crystal & symmetry & system & functional & longitudinal speed of sound in a polycrystal [km/s] & transverse speed of sound in a polycrystal [km/s] & elastic Debye temperature [K] & measured \\
\hline
Cu3Au-type Ni3Pt & - & - & GGA-PBE & 5.075 & 2.682 & 387.7 & - \\
wurtzite boron phosphide & - & - & r2SCAN+rVV10 & 11.67 & 7.671 & 1105 & BP (sphalerite, F-43m): Debye temperature = 980 K (approximate, low-temperature form) \\
InGa3AlAs5 & C2 & C2 ordering, 50% unlike pairs & MACE-MPA-0 (machine-learned potential) & 4.493 & 2.382 & 271.8 & - \\
IrCoAl2 & Fm-3m & - & PET-OMat-S (machine-learned potential) & 5.668 & 2.994 & 426.4 & - \\